Relaxed structures from a DFT study of an O vacancy near the interface of amorphous HfO2 on amorphous SiO2 (model 2)

They can include metastable forms and reference structures, such as a clean host or a free molecule. Learned potentials proposed many of the starting structures, and made any amorphous part.

A reaction's end (H2Hf40O149Si35), relaxed in r2SCAN:
226
Lattice="11 0 0 0 11 0 0 0 24.807" pbc="T T T"
O 3.113 1.669 0.004
Hf 7.718 1.77 0.316
O 4.963 9.37 0.425
O 7.247 8.02 0.486
O 2.43 9.887 0.452
Hf 1.398 0.718 0.658
O 0.735 7.679 0.707
O 8.711 3.336 1.05
Hf 6.633 4.507 1.093
O 5.309 6.159 1.141
Hf 8.609 9.263 1.302
O 4.525 3.837 1.444
Hf 10.524 4.204 1.498
Hf 4.507 1.857 1.619
O 0.286 2.211 1.614
Hf 3.356 5.542 1.641
O 8.218 0.22 1.71
Hf 5.4 8.026 1.827
O 6.512 2.278 1.996
O 3.368 7.754 1.964
O 1.543 4.495 2.17
Hf 1.545 8.697 2.167
O 0.642 10.653 2.215
O 9.878 8.519 2.53
O 2.734 1.244 2.583
O 7.386 5.3 2.659
O 6.826 9.216 2.826
O 5.096 0.309 2.891
O 10.234 5.498 3.012
Hf 7.054 0.368 3.352
Hf 0.657 1.389 3.508
O 1.144 7.25 3.598
O 3.247 5.668 3.68
O 5.419 7.192 3.905
Hf 1.253 5.169 4.041
Hf 10.107 7.304 4.061
O 2.264 9.658 4.162
Hf 3.601 0.201 4.308
O 10.985 3.205 4.33
Hf 7.164 5.545 4.551
O 10.15 0.756 4.687
O 7.553 1.787 4.667
O 8.241 7.307 4.862
O 7.866 10.144 4.901
O 1.965 1.357 5.049
O 5.495 4.433 4.981
Hf 6.444 8.607 5.006
O 4.465 1.902 5.054
O 4.964 9.999 5.23
O 10.712 8.884 5.299
O 8.089 4.075 5.395
Hf 4.244 6.01 5.429
O 10.972 5.963 5.525
Hf 9.425 2.6 5.621
O 2.434 4.537 5.664
Hf 6.197 2.692 5.954
Hf 1.658 8.978 5.982
O 6.246 6.664 6.145
Hf 9.447 10.377 6.103
Hf 2.955 2.744 6.227
O 3.072 7.518 6.2
H 0.297 1.653 6.373
O 2.83 10.437 6.85
O 6.021 0.924 7.028
H 0.014 1.944 7.002
O 6.338 8.924 7.028
O 8.852 1.092 7.061
O 4.587 3.19 7.246
O 9.916 3.865 7.245
Hf 0.036 5.6 7.447
O 0.342 10.152 7.475
Hf 4.885 10.269 7.521
O 8.872 9.069 7.561
O 4.387 5.712 7.653
Hf 7.505 7.379 7.734
O 1.032 7.587 7.735
O 7.187 3.25 7.758
O 2.016 2.213 7.874
O 9.485 6.714 8.055
O 1.818 5.069 8.275
Hf 2.983 6.885 8.342
Hf 1.768 0.198 8.67
Hf 7.326 1.256 8.677
Hf 10.475 8.605 8.718
Hf 5.371 4.185 8.816
O 7.103 5.522 8.794
O 3.954 8.658 8.778
Hf 8.726 4.149 8.99
O 3.695 0.524 9.065
O 6.137 10.574 9.101
Hf 1.541 3.426 9.519
O 10.701 4.572 9.482
O 7.165 8.065 9.505
O 0.522 1.557 9.709
O 5.912 2.382 9.717
O 3.554 3.526 9.984
O 1.732 9.627 10.052
O 10.227 9.999 10.204
O 8.08 0.269 10.359
O 2.957 6.787 10.402
O 10.812 7.418 10.399
O 5.223 5.381 10.479
Hf 9.868 1.032 10.849
Hf 4.465 1.395 10.794
O 8.693 5.353 10.83
Hf 3.538 8.745 10.831
Hf 6.599 9.615 10.784
Hf 6.882 6.477 10.932
O 1.5 4.554 11.244
O 4.654 10.377 11.224
Hf 10.662 5.531 11.346
O 5.375 8.002 11.276
Hf 3.503 5.053 11.6
O 2.696 1.689 11.735
Hf 0.277 9.042 11.729
O 9.981 3.159 11.797
O 7.992 8.089 11.79
O 0.431 0.362 12.206
O 5.956 1.295 12.173
O 2.192 9.021 12.621
O 4.781 3.967 12.744
O 0.358 7.095 12.742
O 8.642 1.288 12.752
O 6.559 5.924 12.813
Si 1.673 1.189 12.883
O 7.231 10.122 12.876
Si 8.947 2.905 13.013
O 7.492 3.541 12.976
Si 7.104 0.753 13.088
Si 8.331 8.867 13.148
O 9.83 9.397 13.064
O 2.767 6 13.245
Si 6.186 4.471 13.37
O 0.328 4.926 13.681
O 1.177 2.435 13.797
Si 1.302 6.273 13.81
O 2.454 0.232 13.943
Si 2.37 9.645 14.142
O 9.69 3.099 14.442
Si 0.255 3.522 14.52
O 7.942 8.12 14.506
O 6.897 1.056 14.643
O 3.723 9.004 14.708
O 6.154 4.435 14.993
O 1.135 9.331 15.166
O 1.297 6.804 15.348
O 8.384 5.761 15.674
Si 8.503 7.387 15.834
O 5.939 9.878 15.791
Si 6.082 0.47 15.892
O 4.59 1.106 15.994
O 0.73 3.875 16.016
O 10.01 7.886 16.009
Si 4.624 8.964 16.032
Si 0.6 8.088 16.084
Si 7.192 4.755 16.178
O 5.114 7.466 16.316
O 7.728 3.379 16.833
O 2.632 2.471 17.036
O 7.6 7.788 17.125
O 6.904 0.897 17.212
Si 4.074 1.854 17.346
O 3.784 9.498 17.303
Si 1.351 3.365 17.413
O 6.403 5.481 17.392
Si 6.178 7.061 17.474
O 0.916 8.284 17.665
Si 6.834 2.42 17.78
O 5.264 2.878 17.768
O 0.148 2.586 18.195
O 1.889 4.515 18.44
O 3.923 0.805 18.567
Si 3.592 10.243 18.727
O 5.585 7.455 18.891
Si 0.818 9.068 19.101
O 2.079 10.055 19.197
O 10.535 10.054 19.242
O 7.413 2.381 19.261
O 9.585 4.313 19.532
Si 10.574 3.014 19.656
O 4.555 9.643 19.864
Si 2.044 4.399 20.067
O 8.143 10.909 20.117
Si 5.211 8.229 20.242
Si 8.137 1.495 20.386
O 9.725 1.866 20.388
O 0.803 8.089 20.391
Si 9.45 9.996 20.444
O 3.496 3.851 20.517
O 7.828 6.198 20.503
O 9.026 8.454 20.469
O 0.875 3.374 20.561
Si 9.047 5.169 20.805
O 1.831 5.813 20.768
O 4.253 7.293 21.135
O 6.54 8.505 21.092
Si 7.892 7.65 21.243
O 10.276 6.062 21.291
Si 0.698 6.796 21.359
O 5.939 4.105 21.603
O 7.357 1.88 21.744
Si 4.358 3.94 21.884
O 10.008 10.377 21.91
O 8.543 4.182 21.986
Si 7.184 3.384 22.349
O 4.2 2.466 22.605
O 3.91 5.269 22.724
Si 4.294 6.872 22.704
O 8.229 7.516 22.825
O 0.921 7.073 22.927
O 3.877 10.736 23.199
O 5.777 6.969 23.309
O 3.464 8.067 23.465
Si 9.966 10.817 23.463
Si 4.229 1.252 23.66
O 0.396 0.464 23.842
O 8.838 0.931 23.779
O 6.877 3.237 23.933
Si 7.232 7.002 23.994
Si 3.684 9.469 24.269
Si 0.957 6.481 24.452
O 9.612 9.6 24.483
O 7.638 5.595 24.589
O 5.519 1.198 24.68
O 10.862 5.295 24.731
O 2.411 5.846 24.771

A reaction's end (H2Hf40O149Si35), relaxed in r2SCAN:
226
Lattice="11 0 0 0 11 0 0 0 24.807" pbc="T T T"
Hf 7.743 1.777 0.285
O 4.985 9.388 0.434
O 2.454 9.889 0.442
O 7.253 8.032 0.479
Hf 1.421 0.725 0.643
O 0.757 7.688 0.683
O 8.742 3.331 1.034
Hf 6.66 4.495 1.116
O 5.351 6.158 1.171
Hf 8.622 9.278 1.275
O 4.546 3.835 1.431
Hf 10.554 4.205 1.468
Hf 4.534 1.855 1.597
O 0.321 2.214 1.591
Hf 3.385 5.546 1.631
O 8.243 0.234 1.688
Hf 5.421 8.035 1.831
O 6.537 2.285 1.964
O 3.392 7.755 1.952
O 1.574 4.502 2.138
Hf 1.568 8.706 2.14
O 0.672 10.662 2.204
O 9.905 8.538 2.487
O 2.769 1.25 2.574
O 7.389 5.214 2.73
O 6.846 9.23 2.824
O 5.13 0.331 2.897
O 10.257 5.515 2.964
Hf 7.088 0.396 3.336
Hf 0.704 1.399 3.499
O 1.169 7.257 3.562
O 3.276 5.656 3.674
O 5.432 7.215 3.908
Hf 1.268 5.177 4.002
Hf 10.129 7.324 4.018
O 2.305 9.674 4.146
Hf 3.639 0.223 4.317
O 0.023 3.219 4.276
O 7.547 1.843 4.621
Hf 7.188 5.544 4.606
O 10.251 0.761 4.744
O 8.26 7.315 4.811
O 7.929 10.172 4.879
O 2.013 1.386 5.026
Hf 6.497 8.631 4.982
O 4.506 1.913 5.083
O 5.507 4.454 5.061
O 10.748 8.909 5.247
O 5.006 10.015 5.243
Hf 4.261 6.048 5.422
O 8.09 4.084 5.509
O 10.971 5.979 5.464
Hf 9.468 2.61 5.594
O 2.398 4.561 5.665
Hf 1.678 9.014 5.949
Hf 6.231 2.688 5.992
Hf 9.499 10.38 6.118
Hf 2.947 2.77 6.216
O 6.255 6.733 6.151
O 3.053 7.532 6.194
O 2.872 10.479 6.808
O 8.86 1.145 6.931
O 6.454 9.008 7.008
O 6.095 0.943 7.074
O 10.091 3.744 7.186
O 4.572 3.145 7.285
Hf 0.091 5.534 7.353
O 0.373 10.215 7.432
Hf 4.928 10.294 7.506
O 4.361 5.699 7.622
O 9.061 8.918 7.587
O 0.981 7.542 7.719
O 1.87 2.219 7.782
Hf 7.507 7.428 7.756
O 7.199 3.266 7.851
O 9.295 6.283 7.927
O 1.83 5.05 8.274
Hf 2.967 6.872 8.316
Hf 1.776 0.281 8.6
O 3.947 8.672 8.73
Hf 7.397 1.229 8.758
Hf 8.664 4.449 8.837
O 6.942 5.608 8.779
Hf 10.654 8.711 8.838
Hf 5.324 4.145 8.853
H 9.349 0.806 9.012
O 3.677 0.543 9.076
O 6.193 10.56 9.08
Hf 1.484 3.42 9.516
O 10.669 4.576 9.485
O 7.179 8.099 9.537
O 0.561 1.564 9.798
O 5.915 2.37 9.775
H 8.692 2.605 9.771
O 1.565 9.558 9.896
O 3.511 3.486 9.991
O 2.909 6.814 10.373
O 10.737 7.41 10.413
O 10.082 9.95 10.365
O 5.148 5.373 10.49
O 7.852 0.324 10.648
O 8.605 5.405 10.731
Hf 9.819 0.933 10.83
Hf 3.481 8.777 10.758
Hf 6.569 9.637 10.825
Hf 4.438 1.431 10.86
Hf 6.784 6.507 10.94
O 1.463 4.546 11.241
O 5.276 8.005 11.244
O 4.625 10.398 11.2
Hf 10.586 5.431 11.376
Hf 3.443 5.07 11.606
O 2.658 1.674 11.791
Hf 0.182 8.98 11.847
O 9.937 3.374 11.904
O 7.881 8.102 11.857
O 0.401 0.278 12.217
O 5.843 1.34 12.31
O 2.157 9.008 12.585
O 8.633 1.362 12.771
O 4.709 3.985 12.76
O 6.485 5.936 12.816
O 0.287 7.037 12.776
Si 1.623 1.137 12.906
O 7.429 3.572 13.012
O 7.173 10.146 12.952
Si 7.09 0.793 13.098
Si 8.902 2.973 13.069
O 2.734 6.035 13.239
Si 8.229 8.867 13.221
O 9.752 9.341 13.164
Si 6.114 4.488 13.391
O 0.358 4.87 13.721
O 1.068 2.344 13.836
Si 1.271 6.239 13.834
O 2.434 0.19 13.955
Si 2.36 9.603 14.124
O 9.628 3.132 14.512
Si 0.212 3.48 14.564
O 7.846 8.103 14.568
O 6.941 1.073 14.676
O 3.707 8.961 14.7
O 6.084 4.46 15.014
O 1.106 9.277 15.121
O 1.268 6.765 15.373
O 8.341 5.747 15.692
O 5.918 9.886 15.776
Si 6.087 0.476 15.891
Si 8.464 7.369 15.868
O 4.595 1.12 15.991
O 9.977 7.866 16
Si 4.618 8.955 16.024
O 0.709 3.829 16.05
Si 0.569 8.062 16.076
Si 7.143 4.745 16.192
O 5.122 7.463 16.322
O 7.688 3.364 16.826
O 2.623 2.438 17.056
O 6.883 0.88 17.24
O 7.593 7.765 17.183
O 3.773 9.483 17.295
Si 4.074 1.838 17.356
Si 1.342 3.326 17.44
O 6.371 5.465 17.42
Si 6.158 7.047 17.5
O 0.891 8.284 17.65
Si 6.819 2.406 17.796
O 5.25 2.868 17.799
O 0.15 2.546 18.235
O 1.88 4.49 18.449
O 3.937 0.78 18.569
Si 3.58 10.224 18.722
O 5.547 7.434 18.909
Si 0.8 9.071 19.084
O 2.058 10.06 19.172
O 10.513 10.05 19.224
O 7.424 2.384 19.268
O 9.596 4.306 19.542
Si 10.576 3.003 19.686
O 4.518 9.616 19.877
Si 2.043 4.391 20.073
O 8.134 10.912 20.135
Si 5.189 8.212 20.26
Si 8.131 1.498 20.403
O 9.719 1.866 20.426
O 0.795 8.09 20.373
Si 9.444 9.997 20.44
O 3.497 3.845 20.514
O 7.832 6.197 20.497
O 9.013 8.458 20.476
O 0.876 3.373 20.589
Si 9.054 5.173 20.806
O 1.834 5.817 20.752
O 6.525 8.492 21.1
O 4.248 7.269 21.16
Si 7.883 7.645 21.246
O 10.281 6.068 21.295
Si 0.705 6.8 21.345
O 5.942 4.118 21.595
O 7.342 1.889 21.755
Si 4.363 3.931 21.877
O 10.036 10.376 21.892
O 8.545 4.191 21.99
Si 7.182 3.399 22.348
O 4.223 2.449 22.582
O 3.905 5.244 22.732
Si 4.303 6.844 22.726
O 8.227 7.503 22.826
O 0.951 7.084 22.909
O 3.905 10.723 23.187
O 5.791 6.91 23.327
Si 9.993 10.822 23.441
O 3.499 8.058 23.485
Si 4.257 1.24 23.641
O 0.426 0.46 23.825
O 8.871 0.944 23.752
O 6.883 3.262 23.935
Si 7.249 6.986 24.008
Si 3.713 9.468 24.269
Si 0.987 6.488 24.432
O 9.625 9.607 24.458
O 7.69 5.606 24.643
O 5.55 1.192 24.656
O 10.9 5.294 24.7
O 3.143 1.662 24.793
O 2.444 5.864 24.762

A reaction's end (H2Hf40O149Si35), relaxed in r2SCAN:
226
Lattice="11 0 0 0 11 0 0 0 24.807" pbc="T T T"
O 3.113 1.669 0.004
Hf 7.718 1.77 0.316
O 4.962 9.37 0.425
O 7.247 8.02 0.486
O 2.429 9.886 0.451
Hf 1.397 0.718 0.658
O 0.734 7.679 0.707
O 8.711 3.336 1.051
Hf 6.633 4.507 1.093
O 5.309 6.159 1.141
Hf 8.608 9.263 1.302
O 4.525 3.838 1.444
Hf 10.524 4.205 1.498
Hf 4.507 1.857 1.619
O 0.286 2.211 1.614
Hf 3.356 5.542 1.641
O 8.218 0.22 1.711
Hf 5.399 8.027 1.827
O 6.511 2.278 1.996
O 3.368 7.755 1.964
O 1.543 4.495 2.17
Hf 1.545 8.697 2.167
O 0.642 10.653 2.215
O 9.878 8.519 2.53
O 2.733 1.245 2.583
O 7.385 5.3 2.659
O 6.825 9.217 2.826
O 5.096 0.309 2.89
O 10.234 5.498 3.012
Hf 7.054 0.368 3.351
Hf 0.657 1.39 3.507
O 1.143 7.25 3.598
O 3.247 5.668 3.68
O 5.419 7.193 3.905
Hf 1.253 5.169 4.041
Hf 10.107 7.304 4.061
O 2.264 9.658 4.162
Hf 3.601 0.201 4.308
O 10.985 3.205 4.33
Hf 7.164 5.545 4.551
O 10.15 0.757 4.688
O 7.553 1.788 4.668
O 8.24 7.307 4.861
O 7.866 10.144 4.901
O 1.965 1.356 5.049
O 5.495 4.433 4.981
Hf 6.444 8.607 5.006
O 4.465 1.902 5.054
O 4.963 10 5.23
O 10.712 8.884 5.299
O 8.089 4.076 5.395
Hf 4.244 6.01 5.429
O 10.972 5.963 5.525
Hf 9.425 2.6 5.621
O 2.433 4.536 5.664
Hf 6.197 2.692 5.954
Hf 1.657 8.978 5.982
O 6.247 6.664 6.145
Hf 9.447 10.377 6.103
Hf 2.954 2.743 6.227
O 3.071 7.517 6.2
H 0.296 1.653 6.373
O 2.829 10.437 6.85
O 6.021 0.924 7.028
H 0.016 1.948 7.002
O 6.337 8.924 7.028
O 8.852 1.092 7.062
O 4.587 3.19 7.246
O 9.915 3.865 7.245
Hf 0.035 5.6 7.447
O 0.342 10.153 7.475
Hf 4.885 10.269 7.522
O 8.872 9.071 7.561
O 4.387 5.712 7.653
Hf 7.505 7.379 7.734
O 1.032 7.587 7.735
O 7.186 3.25 7.758
O 2.015 2.214 7.874
O 9.484 6.716 8.054
O 1.817 5.07 8.275
Hf 2.983 6.885 8.342
Hf 1.768 0.198 8.67
Hf 7.326 1.256 8.677
Hf 10.475 8.606 8.718
Hf 5.37 4.185 8.815
O 7.103 5.522 8.794
O 3.954 8.658 8.778
Hf 8.726 4.148 8.991
O 3.694 0.524 9.065
O 6.137 10.574 9.101
Hf 1.541 3.427 9.519
O 10.701 4.572 9.482
O 7.165 8.065 9.505
O 0.522 1.557 9.709
O 5.911 2.382 9.717
O 3.553 3.526 9.984
O 1.732 9.627 10.052
O 10.227 9.999 10.204
O 8.08 0.269 10.359
O 2.957 6.787 10.402
O 10.811 7.418 10.399
O 5.222 5.381 10.479
Hf 9.868 1.032 10.849
Hf 4.464 1.395 10.794
O 8.693 5.353 10.83
Hf 3.537 8.745 10.831
Hf 6.599 9.615 10.784
Hf 6.881 6.477 10.932
O 1.499 4.554 11.244
O 4.653 10.377 11.224
Hf 10.661 5.532 11.346
O 5.375 8.002 11.276
Hf 3.502 5.053 11.6
O 2.695 1.69 11.735
Hf 0.276 9.042 11.73
O 9.981 3.159 11.798
O 7.992 8.09 11.791
O 0.43 0.362 12.206
O 5.957 1.294 12.172
O 2.192 9.021 12.621
O 4.781 3.967 12.743
O 0.358 7.095 12.742
O 8.642 1.288 12.753
O 6.559 5.924 12.813
Si 1.673 1.189 12.884
O 7.231 10.122 12.877
Si 8.947 2.905 13.014
O 7.492 3.541 12.977
Si 7.104 0.753 13.089
Si 8.331 8.867 13.148
O 9.83 9.397 13.065
O 2.767 6 13.245
Si 6.186 4.471 13.37
O 0.328 4.926 13.682
O 1.176 2.435 13.798
Si 1.302 6.273 13.81
O 2.455 0.231 13.943
Si 2.37 9.645 14.142
O 9.69 3.099 14.442
Si 0.255 3.522 14.521
O 7.941 8.121 14.506
O 6.897 1.056 14.643
O 3.723 9.003 14.708
O 6.153 4.436 14.993
O 1.135 9.331 15.166
O 1.297 6.804 15.348
O 8.384 5.761 15.674
Si 8.502 7.387 15.834
O 5.939 9.878 15.79
Si 6.081 0.47 15.892
O 4.589 1.106 15.995
O 0.729 3.875 16.016
O 10.01 7.886 16.009
Si 4.624 8.964 16.032
Si 0.6 8.088 16.084
Si 7.192 4.755 16.178
O 5.115 7.466 16.316
O 7.728 3.379 16.832
O 2.632 2.471 17.037
O 7.601 7.788 17.126
O 6.903 0.897 17.213
Si 4.074 1.854 17.347
O 3.784 9.498 17.303
Si 1.35 3.365 17.414
O 6.403 5.481 17.393
Si 6.178 7.061 17.474
O 0.916 8.284 17.665
Si 6.834 2.42 17.78
O 5.263 2.878 17.769
O 0.148 2.585 18.195
O 1.889 4.515 18.441
O 3.924 0.804 18.567
Si 3.591 10.243 18.727
O 5.585 7.455 18.891
Si 0.818 9.068 19.101
O 2.078 10.055 19.197
O 10.535 10.053 19.242
O 7.414 2.381 19.261
O 9.585 4.312 19.532
Si 10.574 3.014 19.656
O 4.554 9.642 19.865
Si 2.044 4.399 20.067
O 8.143 10.909 20.117
Si 5.21 8.229 20.242
Si 8.137 1.495 20.386
O 9.725 1.866 20.388
O 0.803 8.089 20.391
Si 9.45 9.996 20.444
O 3.496 3.851 20.517
O 7.827 6.198 20.503
O 9.026 8.454 20.468
O 0.875 3.374 20.562
Si 9.047 5.169 20.805
O 1.831 5.813 20.769
O 4.253 7.293 21.135
O 6.54 8.505 21.092
Si 7.892 7.65 21.243
O 10.276 6.062 21.291
Si 0.698 6.796 21.359
O 5.939 4.105 21.603
O 7.357 1.88 21.744
Si 4.358 3.94 21.884
O 10.008 10.377 21.911
O 8.543 4.182 21.986
Si 7.184 3.384 22.349
O 4.2 2.466 22.605
O 3.91 5.269 22.724
Si 4.294 6.872 22.704
O 8.229 7.517 22.825
O 0.921 7.074 22.927
O 3.877 10.736 23.199
O 5.777 6.969 23.309
O 3.464 8.067 23.465
Si 9.966 10.817 23.463
Si 4.228 1.252 23.66
O 0.395 0.465 23.842
O 8.836 0.93 23.779
O 6.877 3.237 23.933
Si 7.232 7.002 23.994
Si 3.684 9.469 24.269
Si 0.956 6.481 24.452
O 9.613 9.6 24.484
O 7.638 5.595 24.589
O 5.519 1.198 24.68
O 10.862 5.295 24.73
O 2.41 5.846 24.771

A reaction's end (H2Hf40O149Si35), relaxed in r2SCAN:
226
Lattice="11 0 0 0 11 0 0 0 24.807" pbc="T T T"
O 3.114 1.679 0.02
Hf 7.723 1.778 0.315
O 4.963 9.394 0.435
O 7.248 8.032 0.485
O 2.428 9.898 0.461
Hf 1.396 0.731 0.681
O 0.741 7.686 0.707
O 8.719 3.344 1.043
Hf 6.641 4.517 1.094
O 5.317 6.164 1.134
Hf 8.61 9.277 1.301
O 4.538 3.843 1.455
Hf 10.534 4.208 1.494
Hf 4.515 1.865 1.63
O 0.289 2.219 1.637
Hf 3.364 5.549 1.649
O 8.238 0.238 1.716
Hf 5.406 8.032 1.822
O 6.526 2.282 2.005
O 3.373 7.756 1.958
O 1.551 4.499 2.17
Hf 1.553 8.705 2.167
O 0.646 10.663 2.237
O 9.876 8.517 2.519
O 2.742 1.252 2.594
O 7.399 5.303 2.661
O 6.835 9.239 2.82
O 5.111 0.329 2.913
O 10.241 5.497 3.008
Hf 7.072 0.397 3.355
Hf 0.677 1.408 3.543
O 1.153 7.254 3.595
O 3.256 5.663 3.688
O 5.432 7.209 3.869
Hf 1.263 5.168 4.043
Hf 10.115 7.302 4.049
O 2.281 9.653 4.154
Hf 3.603 0.209 4.319
O 0.001 3.214 4.355
Hf 7.18 5.551 4.553
O 7.567 1.8 4.693
O 10.215 0.776 4.777
O 8.256 7.313 4.878
O 7.895 10.16 4.895
O 5.513 4.432 4.974
Hf 6.456 8.621 4.969
O 1.99 1.365 5.061
O 4.468 1.906 5.077
O 4.958 9.988 5.233
O 10.729 8.892 5.267
O 8.115 4.099 5.416
Hf 4.262 6.006 5.442
O 10.979 5.975 5.515
Hf 9.446 2.615 5.661
O 2.424 4.527 5.673
Hf 6.187 2.706 5.956
Hf 1.666 8.952 5.959
O 6.227 6.699 6.102
Hf 9.483 10.367 6.106
O 3.066 7.495 6.199
Hf 2.951 2.745 6.266
O 2.825 10.421 6.824
O 6.052 0.891 7.004
O 6.373 8.951 6.998
O 8.936 1.075 7.108
O 10.02 3.782 7.223
O 4.598 3.171 7.279
Hf 0.071 5.524 7.418
O 8.958 8.977 7.541
O 0.35 10.109 7.472
Hf 4.877 10.243 7.498
O 4.397 5.677 7.623
Hf 7.512 7.409 7.693
O 1.022 7.529 7.736
O 1.881 2.166 7.826
O 7.214 3.218 7.751
O 9.439 6.505 8.077
O 1.841 5.01 8.284
Hf 3.003 6.827 8.33
Hf 1.736 0.19 8.625
Hf 7.305 1.204 8.633
O 7.028 5.64 8.657
O 3.955 8.629 8.743
Hf 10.522 8.566 8.744
Hf 5.465 4.111 8.894
O 3.652 0.471 9.049
Hf 8.64 4.372 8.986
O 6.157 10.523 9.063
H 8.897 2.388 9.484
Hf 1.517 3.396 9.53
O 10.697 4.555 9.507
O 7.221 8.082 9.493
O 5.794 2.184 9.601
O 0.491 1.526 9.75
O 3.542 3.468 10.007
O 1.689 9.587 10.022
H 7.195 3.858 10.099
O 10.215 9.971 10.227
O 8.085 0.285 10.342
O 5.163 5.411 10.438
O 2.921 6.786 10.398
O 10.836 7.402 10.415
Hf 4.413 1.353 10.795
O 8.736 5.526 10.802
Hf 3.514 8.738 10.777
Hf 6.6 9.598 10.774
Hf 9.907 0.963 10.896
Hf 6.845 6.478 10.902
O 5.361 7.994 11.22
O 4.646 10.355 11.212
O 1.503 4.517 11.254
Hf 10.673 5.511 11.357
Hf 3.489 5.036 11.586
O 2.638 1.651 11.74
O 9.938 3.174 11.787
O 7.938 8.091 11.802
Hf 0.275 8.993 11.75
O 5.94 1.305 12.15
O 0.391 0.333 12.252
O 2.193 9.016 12.609
O 4.769 3.953 12.728
O 8.625 1.288 12.753
O 6.534 5.915 12.779
O 0.362 7.078 12.767
Si 1.649 1.166 12.912
O 7.214 10.132 12.87
Si 8.928 2.906 13.017
O 7.476 3.542 13.003
Si 7.078 0.762 13.077
O 9.806 9.371 13.055
O 2.767 5.98 13.249
Si 8.299 8.865 13.152
Si 6.163 4.472 13.361
O 0.332 4.905 13.689
O 1.152 2.407 13.825
Si 1.309 6.248 13.826
O 2.442 0.209 13.959
Si 2.368 9.619 14.138
O 9.675 3.091 14.444
Si 0.239 3.509 14.537
O 7.918 8.13 14.519
O 6.867 1.065 14.63
O 3.72 8.98 14.705
O 6.116 4.462 14.986
O 1.127 9.298 15.15
O 1.299 6.776 15.366
O 8.361 5.759 15.661
Si 8.49 7.382 15.834
O 5.929 9.879 15.78
Si 6.066 0.471 15.884
O 4.574 1.105 15.994
O 0.709 3.868 16.031
O 10.004 7.864 15.998
Si 4.621 8.958 16.031
Si 0.594 8.065 16.084
Si 7.167 4.757 16.167
O 5.117 7.463 16.323
O 7.706 3.374 16.807
O 2.624 2.474 17.036
O 7.6 7.781 17.136
O 6.894 0.894 17.203
Si 4.065 1.854 17.348
O 3.779 9.498 17.297
Si 1.342 3.361 17.425
O 6.396 5.475 17.398
Si 6.176 7.056 17.484
O 0.903 8.28 17.664
Si 6.828 2.417 17.771
O 5.257 2.874 17.77
O 0.146 2.579 18.211
O 1.884 4.513 18.447
O 3.912 0.804 18.567
Si 3.588 10.241 18.723
O 5.579 7.448 18.9
Si 0.812 9.067 19.099
O 7.423 2.381 19.245
O 2.076 10.047 19.193
O 10.534 10.059 19.242
O 9.588 4.32 19.538
Si 10.573 3.018 19.67
O 4.558 9.646 19.857
Si 2.042 4.402 20.074
O 8.145 10.916 20.125
Si 5.209 8.234 20.246
Si 8.133 1.503 20.387
O 9.72 1.875 20.403
O 0.797 8.091 20.391
O 3.495 3.857 20.523
O 7.832 6.207 20.503
O 9.03 8.465 20.476
Si 9.455 10.007 20.45
O 0.875 3.379 20.573
Si 9.049 5.177 20.81
O 1.831 5.82 20.768
O 4.247 7.309 21.144
O 6.54 8.511 21.09
Si 7.894 7.659 21.245
O 10.277 6.067 21.302
Si 0.699 6.801 21.363
O 5.935 4.12 21.608
O 7.343 1.893 21.737
Si 4.355 3.953 21.892
O 10.024 10.39 21.912
O 8.54 4.19 21.988
Si 7.179 3.395 22.35
O 4.197 2.481 22.618
O 3.906 5.283 22.727
Si 4.293 6.885 22.712
O 8.23 7.526 22.826
O 0.932 7.08 22.929
O 3.874 10.751 23.207
O 5.779 6.978 23.309
O 3.468 8.081 23.477
Si 9.971 10.83 23.465
Si 4.226 1.266 23.672
O 8.832 0.938 23.77
O 0.393 0.482 23.861
O 6.877 3.247 23.935
Si 7.234 7.012 23.995
Si 3.685 9.485 24.279
Si 0.966 6.487 24.454
O 9.614 9.61 24.481
O 7.645 5.606 24.59
O 5.521 1.211 24.688
O 10.873 5.299 24.727
O 2.419 5.853 24.777
